formula; space group; functional; remark; ΔE_mix vs. P4/mbm CsSnI3 and P4/mbm CsPbI3 [meV atom⁻¹]
tetragonal Cs4Sn3PbI12; I4/m, No. 87; HSE06+D3(BJ); doubtful: it includes the strain energy of another functional's geometry; -0.239